Computed values

Q: What does HSE06 hybrid DFT give for tetragonal AlLuSe4Zn (space group I-4, #82)?
A: The volume is 27.9 Å³/atom.

Task: estimate the TASK result for cubic CO2 (carbon dioxide) (space group Pa-3, #205) (6 GPa) (remark: doubtful).
Answer: electron effective mass 4.81 m_e

Task: estimate the SCAN+rVV10 result for CaHF (space group P4/nmm).
Answer: volume 13.3 Å³/atom

Q: What does r2SCAN meta-GGA give for CuPdAu7 (space group P-31c)?
A: The calculated band gap is 0.00 eV.